We ran rev-vdW-DF2//r²SCAN+rVV10 on the removal of one surface atom as Si(g) on bare Si(111), with adatoms and rest atoms (2×2) (1.53 nm² cell) (remark: not checked against measurements; an upper bound) and found that its E_rem, lowest value among the sites found, any ligands sourced from the surface is 5.20 eV.